Q: What does r²SCAN+rVV10 give for the reaction Hhfac → C5HF6O2* + H* (by C-H scission; Hhfac = hexafluoroacetylacetone (enol)) on clean (111) facet of Cu (0.88 nm² periodic slab model)?
A: The Bader charge of the reacting Cu atom at the transition state is 0.16 e, the Bader charge of the reacting C atom at the transition state is -0.20 e and the Bader charge of the reacting H atom at the transition state is -0.09 e.